{"compound": "InGaSSe", "space_group": "R3m, no. 160", "system": "2D sheet, 1 layer", "method": "PBE+D3(BJ)", "cleavage energy Ecl [J m-2]": 0.3}
{"compound": "TiTaRu4Al2(11-20) slab", "space_group": "R-3m, no. 166", "system": "6.4 Å film", "method": "GGA-PBEsol", "surface energy [J m-2]": 2.8}